First-principles data

## MoNi3 in P6_3/mmc
WC results
remark: doubtful: it includes the strain energy of another functional's geometry
ΔE relative to I4/mmm: 33.40 meV atom⁻¹

## indium in R-3m
BEEF-vdW results
remark: doubtful: it includes the strain energy of another functional's geometry
ΔE relative to I4/mmm: 6.53 meV atom⁻¹

## BaMg2Sb2 in C2/c
TPSSh results
remark: doubtful: it includes the strain energy of another functional's geometry
ΔE relative to I4/mmm: 55.27 meV atom⁻¹